the Ir-Bi compound IrBi2 [Pnma] was studied in r²SCAN, where its E_f equals 0.03 eV atom⁻¹.
YRe2SiC [Cmcm] was studied in GGA-PBE, where its E_f equals -0.46 eV atom⁻¹.
Sc4CSb2 [I4/mmm] was studied in r²SCAN, where its E_f equals -0.99 eV atom⁻¹.
BaBeSn2S6 (barium beryllium tin sulfide) [P1] was studied in r2SCAN+rVV10, where its net magnetization equals 0.00 μ_B/atom.
Within HSE, sulvanite-type copper vanadium selenide is found to have a calculated electronic band gap of 1.73 eV.
Ba2HfReO6 (barium hafnium rhenium oxide) [P4/mmm] (transition: Néel) was studied in r2SCAN linear response, mean field, where its mean-field Néel temperature T_N from linear-response theory equals 1213 K.
NaEuTa2O6 [Fm-3m] was studied in r²SCAN, where its modulus of rigidity equals 102.8 GPa and its Young modulus equals 265 GPa.
YCoGeH2 [P63/mmc] was studied in r2SCAN+rVV10, where its average volume per atom equals 11.5 Å^3/atom.
Within r2SCAN+U, CuCoO3 (copper cobalt oxide) [R32] is found to have a maximum on-site magnetic moment of 0.96 μB, a magnetisation μ0M of 0.52 T and an energy of the lowest non-ferromagnetic order relative to the ferromagnetic state of 15 meV per magnetic atom.
AuGa2O4H [R-3m] was studied in HSE, where its calculated lowest direct bandgap equals 2.97 eV.
Within GGA-PBEsol, CoTi2S4 (cobalt titanium sulfide) [Fd-3m] is found to have an E_f of -1.16 eV atom⁻¹.
Ti2ZnB2 [Cmmm] was studied in r²SCAN, where its average volume per atom equals 11.1 Å^3/atom.
KCuF5 (potassium copper fluoride) [P-1] was studied in r²SCAN, where its net magnetization equals 0.00 μ_B/atom.
LiMnFe4O8 (lithium manganese iron oxide) [C2/m] was studied in PBE+U, where its average volume per atom equals 10.7 Å^3/atom.
hafnium nitride bromide [P4/nmm] was studied in r2SCAN+D4, where its E_f equals -1.77 eV atom⁻¹.
Within r²SCAN, NaGdHgO3 (sodium gadolinium mercury oxide) [P2_1/m] is found to have a calculated electronic band gap of 2.98 eV.
Within a test of r2SCAN+U's magnetic order (no splitting calculated), Cr2(BO3)F3 [P2/c] is found to have a mean altermagnetic spin-splitting energy calculated with the HSE06 hybrid functional of 0.000 eV.
UTc2Si2 (uranium technetium silicide) [I4/mmm] was studied in r²SCAN, where its modulus of rigidity equals 46 GPa and its Young modulus equals 126 GPa.
AcMgZn2 [Fm-3m] was studied in r²SCAN, where its average volume per atom equals 24.2 Å^3/atom.
Within r²SCAN, Lu3Co4Al5 [Pm] is found to have an E_f of -0.36 eV atom⁻¹.
Mn3Fe3SiP2 [P-62m] was studied in r²SCAN, where its net magnetization equals 1.52 μ_B/atom.
Within r²SCAN, Sr2RhH5 [I4mm] is found to have a theoretical density of 4.27 g/cm^3, an energy above the convex hull of competing phases of -20 meV atom⁻¹ and a cohesive energy Ec of 3.26 eV atom⁻¹. Measurements on Sr2RhH5 (fluorite-type metal lattice, Fm-3m) find a density of 4.2 g/cm³.
GdSI [Pmmn] was studied in r2SCAN+rVV10, where its average volume per atom equals 34.9 Å^3/atom.
Within r2SCAN+rVV10, NiCr(CN2)2 [Pnnm] is found to have a net magnetization of 0.25 μ_B/atom.
Within r²SCAN, the Y-Fe-Co compound YFe2Co3 [P6/mmm] is found to have a maximum on-site magnetic moment of 2.82 μB, a magnetisation μ0M of 1.32 T, a modulus of the electron spin polarization P(EF) of 48 % and an energy of the lowest non-ferromagnetic order relative to the ferromagnetic state of 134 meV per magnetic atom.
Within G0W0@r2SCAN, before the exciton, NaBaP (sodium barium phosphide) [P-62m] is found to have a calculated G₀W₀ quasiparticle gap (excitonic effects neglected) of 1.83 eV.
Within r2SCAN+U, Ba3Fe4CrO12 (barium iron chromium oxide) [R3] is found to have an average volume per atom of 16.1 Å^3/atom.
bismuth chromite [R3c] was studied in r2SCAN+U, where its largest altermagnetic band splitting equals 0.26 eV, its average AM spin splitting equals 0.046 eV and its E(lowest non-altermagnetic order) − E(lowest altermagnetic order) equals 3.9 meV per magnetic atom.
Within r²SCAN, BaAg2Se2 [P-3m1] is found to have a net magnetization of 0.00 μ_B/atom.
Ce2AlCrO6 (cerium aluminum chromium oxide) [Fm-3m] was studied in r²SCAN, where its modulus of rigidity equals 129 GPa and its Young modulus equals 321 GPa.
Within GGA-PBE, RuOCl2 [Immm] is found to have an average volume per atom of 22.0 Å^3/atom.
Within r²SCAN, Pb2BrCl3 [Pmc2_1] is found to have an electronic contribution to the dielectric constant from r2SCAN of 4.33.